First-principles data

At the RPBE level, an O vacancy near the interface of SiO2 on Si(001) (model 3) (5.7 Å into the amorphous SiO2 from interface 1, total charge 0, reaction: Si-Si + H2O → Si-OH + H-Si) (remark: one path at one site in one model; not checked against measurements) shows an energy of the initial state relative to the neutral site alone and H2O in the gas of 0.11 eV, an energy of the transition state relative to the neutral site alone and H2O in the gas of 2.03 eV and an energy of the final state relative to the neutral site alone and H2O in the gas of -0.86 eV.
At the r2SCAN+rVV10 level, an intact In–O bond close to the Al2O3/In0.5Ga0.5As(001) interface with cation termination (0.5 Å into the amorphous Al2O3 from interface 1, the upper cation-terminated (001) face of In0.5Ga0.5As against Al2O3, total charge 0, reaction: In-O + H2O → In-OH + H-O) (remark: one path at one site in one model; not checked against measurements) shows an energy of the initial state relative to the neutral site alone and H2O in the gas of 0.12 eV and an energy of the transition state relative to the neutral site alone and H2O in the gas of 0.59 eV.
According to r2SCAN+rVV10, a normal Si-O bond close to the Si(001)/HfO2 interface (0.4 Å into the Si from interface 1, the upper (001) face of Si against HfO2, total charge 0, reaction: Si-O + H2O → Si-OH + H-O) (remark: one path at one site in one model; the bonds that change differ from those named; not checked against measurements) has an energy of the initial state relative to the neutral site alone and H2O in the gas of -0.23 eV, an energy of the transition state relative to the neutral site alone and H2O in the gas of 1.26 eV and an energy of the final state relative to the neutral site alone and H2O in the gas of 0.49 eV.